Simulation summary

According to Stillinger-Weber (force field), ZnHgTe2 in P3m1 (+1.5% biaxial strain in the (11-20) plane) (remark: without LO-TO splitting) has a highest zone-center phonon of 265 cm⁻¹. At the DFT (PBEsol) level, TiRhAl5 in P4/mmm (remark: without LO-TO splitting) shows a highest zone-center phonon of 363 cm⁻¹. According to DFT (PBEsol), Hf2ZrRh in P4/mmm (-0.8% uniaxial strain along [110]) (remark: without LO-TO splitting) has a highest zone-center phonon of 189 cm⁻¹. According to DFT (PBEsol), KTaP$_{2}$ in I$\bar{4}$2d, tetragonal (remark: without LO-TO splitting) has a highest zone-center phonon of 485 cm⁻¹. According to PET-MAD-S 1.6 (machine-learned potential), LiTe$_{2}$S in Cm, monoclinic (remark: without LO-TO splitting) has a highest zone-center phonon of 383 cm⁻¹. According to DFT (PBEsol), In4S5Te in C2/m (remark: without LO-TO splitting) has a highest zone-center phonon of 325 cm⁻¹. According to DFT (PBEsol), Mg$_{4}$SnS$_{3}$Se$_{2}$ in Imm2, orthorhombic (remark: without LO-TO splitting) has a highest zone-center phonon of 318 cm⁻¹. According to DFT-LDA, MoNiCu2 in P4mm (remark: without LO-TO splitting) has a highest zone-center phonon of 296 cm⁻¹.